Computed values

Compound, Symmetry, Method, Theoretical E_gap [eV]
tetragonal Co2WSi2, I4/mmm, MVS, 0.00